With r2SCAN+rVV10, we obtain for Si-substituted Pca2₁ ZrO<sub>2</sub>, 6.25% of cation sites (clamped to the polar phase's (111) plane at 0% biaxial strain, in its own lowest orientation, one quasi-random Zr30Si2O64 cell) an average Bader charge per Si atom of 3.30 e, an average Bader charge per Zr atom of 2.69 e and an average Bader charge per O atom of -1.36 e.
Calculations on monoclinic (P21/c) HfO<sub>2</sub>:Si, 6.25% cation substitution, dopants in successive adjacent cation planes perpendicular to the polar phase's c direction (stress-free, Hf30Si2O64 cell) with r2SCAN+rVV10 yield an average Bader charge per Si atom of 3.29 e, an average Bader charge per Hf atom of 2.72 e and an average Bader charge per O atom of -1.38 e.
Calculations on monoclinic Hf<sub>0.5</sub>Zr<sub>0.5</sub>O<sub>2</sub> (P21/c) alloyed with Si at 6.25% of the metal sites (clamped to the polar phase's (111) plane at -3% biaxial strain, in its own lowest orientation, one quasi-random Hf15Zr15Si2O64 cell) with r2SCAN+rVV10 (remark: the monoclinic phase is strongly distorted) yield an average Bader charge per Si atom of 3.31 e, an average Bader charge per Hf atom of 2.72 e, an average Bader charge per Zr atom of 2.69 e and an average Bader charge per O atom of -1.37 e.